Calculated properties

- InGaZnO4 (P2/m), Ga on Zn's site next to a vacancy of O, with its cations ordered, on the O site with 3 In + 1 Zn neighbours at a mean 2.12 Å, net spin 1 μB at charge +2 and 0 μB at charge +1, in a metastable form at charge +1: HISS (remark: one charge is never the lowest (negative U); the pair isn't bound at some charges; such values missed their lab check) relaxation energy in charge state +2, from the equilibrium geometry of charge state +1 1.68 eV, relaxation energy in charge state +1, from the equilibrium geometry of charge state +2 1.17 eV
- gas-phase dissociation SnHEt2 → SnHEt + C2H5: CCSD(T)//ωB97X-D3(BJ) (remark: not checked against measurements) bond cleavage energy at 0 K 1.55 eV
- a-InGaZnO (In:Ga:Zn = 1:1:2), O atom (bonded to 3 In; 3.33 Å from the defect) at an O vacancy (charge +2; the missing O was bonded to 1 In, 1 Ga and 2 Zn; nearest metals Zn at 2.4 Å, In at 2.4 Å, Zn at 2.6 Å, Ga at 2.8 Å and Ga at 3.6 Å): r2SCAN (remark: such values missed their lab check; a learned potential made the glass; includes a lasting rearrangement of the glass) ¹⁷O quadrupolar coupling constant C_Q 3.21 MHz, η (EFG) 0.34
- the gas-phase protolysis Pt(acac)2 + N2H4 → Pt(NH2NH)(acac) + Hacac, Hacac: acetylacetone (enol), acac: acetylacetonate: ωB97X-D3(BJ) bond length r(Pt–O) (reactant 1, reacting bond) 1.99 Å, Mayer bond index for the Pt-O bond that reacts in the first reactant 1.21, q(Pt) (Hirshfeld, reactant 1) 0.34 e, d(H–N) of the reacting bond in the second reactant 1.02 Å, BO_Mayer(H–N) of the reacting bond in reactant 2 0.99
- Mg-doped polar orthorhombic Hf₀.₅Zr₀.₅O₂ (Pca2₁) with Mg on 3.12% of cation sites and charge-compensating vacancies on 1.56% of O sites, (001) film, -3% biaxial strain, Zr₁₆Hf₁₅MgO₆₃ SQS cell, homogeneous polarization switching via the tetragonal phase: r2SCAN (remark: not checked against measurements) activation barrier for ferroelectric switching 54.1 meV per formula unit, relative energy of the reversed state (initial state = 0, dopants not redistributed) 14.2 meV per formula unit, Psp (half the switching charge along c) 57.4 μC cm⁻²
- amorphous In-Ga-Zn oxide (In:Ga:Zn = 4:2:3), Zn atom (bonded to 4 O and 1 H; to 4 O without the defect; 2.17 Å from the defect) at an O vacancy holding two H (charge 0; as two H on metals; the missing O was bonded to 3 In; nearest metals In at 1.9 Å, In at 2.2 Å, In at 2.3 Å, Zn at 2.9 Å and Zn at 3.2 Å): r2SCAN (remark: such values missed their lab check; a learned potential made the glass) ⁶⁷Zn quadrupolar coupling constant C_Q 23.8 MHz, η (EFG) 0.72
- pristine Mo(110), ordered monolayer of the thiol C12H10S (R-SH → RS* + ½ H2, R = biphenyl-4-yl), grafting density 4.77 molecules/nm², 2 per simulation cell: BEEF-vdW on rev-vdW-DF2 geometries (remark: this kind of calculation missed its lab check; such changes were mostly too negative) work function shift ΔΦ on coating -1.49 eV
- HF/Si(100) at a coverage of 6.8 HF per nm² (starting from the clean p(2×2) buckled-dimer surface), recoil ejection of F from the surface, momentum imparted along the outward normal to the topmost atom, F, held to the surface by 1 F-Si bond, 1.18 nm² surface cell at 0 K: r²SCAN molecular dynamics (remark: not checked against measurements) estimated outward kinetic energy Ek retained by the fluorine atom after ejection by a recoil of 8.629 eV 0.11 eV, estimated outward kinetic energy Ek retained by the fluorine atom after ejection by a recoil of 9.716 eV 1.66 eV
- HfBr4 adsorbed on Ru(0001), with a quarter layer of O in hcp hollows (2×2), coverage 0.99 per nm², intact: r²SCAN+rVV10 (remark: partly dissociated, with a bond stretched by over 18%; a bond of the surface opens) total Bader charge summed over the adsorbate atoms, net of nuclear charge 0.23 e, adsorbate-induced work-function shift, Δφ 0.05 eV
- ZrCl₄ on hydroxylated rutile SnO₂ (110) with 4.7 on-top OH and 4.7 bridging OH groups per nm², not dissociated, surface concentration 0.78E14 cm-2: r²SCAN+rVV10 energy cost of deforming the surface to its adsorbed geometry 1.62 eV, adsorbate contribution to the deformation energy 1.67 eV, interaction energy of adsorbate and substrate frozen in their adsorbed geometries -5.14 eV, change in nonlocal dispersion energy on adsorption -0.45 eV, adsorption-induced change in zero-point energy 0.03 eV, ω_max of the adsorbate (harmonic) 374 cm⁻¹
- cluster of 5 Mo atoms on Rh(111), unreacted with the surface: r²SCAN+rVV10 (remark: this method missed its lab check; the program warned about an electronic state; the slab's magnetism may be an artefact) energy of the heaped or upright form less the flat-lying form 1.11 eV
- heavily gallium-doped 3C-SiC (F-43m, doping concentration 3.0×10²¹ cm⁻³, 6.25% Si-site substitution), neutral dopants in a periodic supercell, undoped r2SCAN lattice parameters, without SOC: LAK on r²SCAN geometries (remark: not checked against measurements) cell volume times rms matrix element of the dopant potential between valence states separated by 1.02 Å⁻¹ and lying 0.17 eV from the band edge 59 eV Å³
- amorphous In-Zn-O with In:Zn = 1:1, O atom (bonded to 2 In and 2 Zn; 2.62 Å from the defect) at an O vacancy (charge +2; the missing O was bonded to 2 In and 2 Zn; nearest metals Zn at 2.3 Å, In at 2.5 Å, In at 2.7 Å, Zn at 3.1 Å and Zn at 3.2 Å): LAK on r²SCAN geometries (remark: such values missed their lab check; a learned potential made the glass) ¹⁷O quadrupolar coupling constant C_Q 2.93 MHz
- Ag (Fm-3m), Sb on Ag's site: PBEsol (remark: this method missed its lab check) ΔEf at a hydrostatic volume change ΔV/V0 = -1.5% 90 meV, ΔEf at a hydrostatic volume change ΔV/V0 = +1.5% -85 meV, formation energy shift under -2% in-plane biaxial strain on (111) 146 meV, formation energy shift under +2% in-plane biaxial strain on (111) -105 meV, strain-induced shift in formation energy, uniaxial stress along [100], ε = -1% 9 meV, strain-induced shift in formation energy, uniaxial stress along [100], ε = +1% -10 meV
- Ir(111), with a quarter layer of O in fcc hollows (2×2), surface Ir atom (bonded to H and 9 Ir, and to P of the adsorbate; 1.1 Å below the adsorbate-free surface's top heavy atom) beside reacted PH3 (split into HP (on Ir and O), OH (with O from the slab, with no bond to the surface) and H (on Ir)), coverage 0.98 per nm²: RPBE ΔSCF on r²SCAN+rVV10 geometries (remark: its lab check passed, but had no case like this; other products may be lower) BE(Ir 4f7/2) relative to the Fermi edge with single-line experimental calibration 60.80 eV, Ir 4f7/2 relative binding energy (substrate line set to zero) -0.01 eV
- amorphous Ga-Zn-O with Ga:Zn = 2:1, O atom (bonded to 2 Ga and 1 Zn; 2.46 Å from the defect) at interstitial H (charge -1; as H on metal; nearest metals Ga at 1.7 Å, Ga at 1.8 Å, Ga at 3.2 Å, Ga at 3.3 Å and Ga at 3.6 Å): LAK on r²SCAN geometries (remark: such values missed their lab check; a learned potential made the glass; usually not the lowest form at this charge; includes a lasting rearrangement of the glass) ¹⁷O quadrupolar coupling constant C_Q 4.38 MHz
- amorphous HfO2 with 6.7 OH per nm², (cyclopentadienyl)tris(dimethylamido)hafnium adsorbed on a full inhibitor layer of trimethoxy(propyl)silane (bound by Si(nPr)(OMe)3 + H* → SiC5H13O2* + CH4O; 2.5 per nm²), less one molecule per cell,, 1.19 nm² cell: ωB97M-V//r²SCAN+rVV10 (remark: not checked against measurements; one patch of a glass that a learned potential made) non-dissociative adsorption energy (negative if bound) -1.18 eV
- BaAu2In2 (Pnma), r2SCAN structure, axes b < a < c: LAK + Boltzmann transport with a constant relaxation time (remark: the same calculation in r2SCAN missed its lab check on Hall coefficients for a constant mean free path; so anisotropic that a polycrystal's value can lie far from the mean) ordinary Hall effect (OHE) coefficient in a weak a-axis magnetic field at 295 K (negative for electrons) 3.53 ×10⁻¹⁰ m³/C, low-field Hall coefficient R0 for H ∥ b at T = 295 K 8.86 ×10⁻¹⁰ m³/C, initial slope dρ_H/dB of the ordinary Hall resistivity at 295 K for B ∥ c (negative if electron-like) 4.24 ×10⁻¹⁰ m³/C, orientationally averaged weak-field ordinary Hall coefficient at 295 K 5.54 ×10⁻¹⁰ m³/C
- β-ZrF4(100) with one added ZrF4 unit, reaction Zr* + F* + Sn(acac)2(g) → Zr(acac)* + SnF(acac)(g) at the added Zr atom (originally bonded to 6 F), 1.54 nm² cell: ωB97M-V//r²SCAN+rVV10 (remark: not checked against measurements) reaction energy for uptake of the ligand -1.08 eV
- asymmetric 52.2° grain boundary (3 -4 0)/(2 -11 10) (Σ75) in fcc Cu: RPBE (remark: not checked against measurements; may depend on the cell's size) specific grain boundary energy 0.76 J/m^2
- hydroxylated α-cristobalite SiO₂(101) (single silanols, 4.9 OH/nm²), band of the O-H stretch of hydrogen-bonded OH bonded to Hf and Si (one mode per cell) at the reacting site after the step O-H* + HfBr4 → O-HfBr3* + HBr, lateral cell size 1.6 nm²: PBEsol (remark: not checked against measurements; the product may have lower forms) IR intensity per cell with the field normal to the surface 2.0 km/mol
- ZrRhSn intermetallic (P6̄2m, #189), structure optimized with r2SCAN: r2SCAN areal ballistic conductance for transport normal to the (0001) plane 0.405 ×10¹⁵ S/m², areal ballistic conductance for transport normal to the (101̄0) plane 0.0691 ×10¹⁵ S/m², areal ballistic conductance for transport normal to the (112̄0) plane 0.0680 ×10¹⁵ S/m², areal ballistic conductance for transport normal to the (101̄1) plane 0.352 ×10¹⁵ S/m²
- cleavage of the TiCl₃–NH₃ bond in gas-phase TiCl₃(NH₃): r²SCAN-D4//ωB97X-D3(BJ) (remark: not checked against measurements) bond cleavage energy at 0 K 1.16 eV
- the gas-phase protolysis ScCl3 + N2H4 → Sc(NH2NH)Cl2 + HCl: ωB97X-D3(BJ) interatomic distance R(Sc-N) of the newly created bond in the first product 1.95 Å, MBO(Sc–N) for the new bond in the first product 1.28, first product's Hirshfeld charge on scandium 0.62 e, H-Cl bond length in the second product (bond formed by the reaction) 1.28 Å, H–Cl Mayer bond order in the second product (new bond) 0.99
- sinoite (disilicon dinitride oxide), Mn substituting for Si (MnSi), ground-state structure at each charge state q: DD-r²SCAN (remark: the supercell may bias an open shell's anisotropy; not checked against measurements) slope of the defect formation energy versus biaxial strain in the (001) plane (tensile positive) for charge state 0 -85 meV/%, strain derivative of the defect formation energy under uniaxial tension along [100], charge state 0 -66 meV/%
- amorphous Al₂O₃ with 7.2 OH groups/nm², C atom (bonded to H and 2 C; one of 4 alike) of intact adsorbed benzotriazole, surface coverage 0.90 nm⁻²: r²SCAN+rVV10 (remark: one small patch, and a learned potential made the glass; the surface is metastable, as it has a lower form) interatomic distance between bonded C and H atoms 1.08 Å, minimum bond distance r_min(C–C) 1.38 Å, longest C-C bond distance 1.40 Å, height h above the top non-H atom of the adsorbate-free slab 1.6 Å
- gas-phase dissociative ionization e⁻ + WF6(PMe3) → WF5(PMe3) + F⁺ + 2 e⁻: PBE0-D3(BJ)//ωB97X-D3(BJ) (remark: not checked against measurements) thermochemical reaction threshold ΔE(0 K) 21.34 eV
- silicon nitride (P6₃/m, #176), β-Si₃N₄ structure, uniaxial tensile stress along [21̄1̄0]: r2SCAN smallest silicon–nitrogen separation at maximum stress between atoms that were neighbours at zero strain 1.7 Å, longest Si-N distance at maximum stress among pairs that are neighbours in the undeformed lattice 2.05 Å
- reaction of adsorbed Ti(CH₃)₂ with adsorbed H to form adsorbed Ti(CH₃) and adsorbed CH₄ on the Al-terminated (110) facet of Al₃Ti: harmonic transition-state theory on optB88-vdW//rev-vdW-DF2 (remark: the same calculation in rev-vdW-DF2 missed its lab check on barriers; the saddle is only one stage's, and another may be higher; DFT didn't follow the whole path) log10(k_rev/s⁻¹) at 300 °C, per site at unit coverages 6.2
- symmetric [12̄10] tilt GB on the (101̄3) plane in hcp Os: RPBE (remark: not checked against measurements) W_sep 5.97 J/m^2
- SiBr3Cl adsorbed on Si-terminated ZrSi2(021) (axes c < a < b): RPBE//rev-vdW-DF2 (remark: the same calculation in rev-vdW-DF2 missed its lab check) Ead (negative = bound) 0.35 eV, formation energy referenced to gas-phase HCl, SiH₄, HBr and H₂ -2.30 eV
- a free-standing (101) film of 6 cation layers cut from polar orthorhombic (Pca21) Hf0.5Zr0.5O2, polar axis c, Hf and Zr in alternate planes, with 3 H2O taken up on each face and 1 × (H⁺ taken off on the positive face and H⁺ added on the negative face) per 37 Å² cell: HSE06 on r²SCAN+rVV10 geometries (remark: not checked against measurements; sensitive to the arrangement of H; the k-mesh can miss a band edge) electron affinity of the P+ face measured from the bulk EC 1.97 eV, E_vac − E_CBM(bulk) at the negative polar face 0.57 eV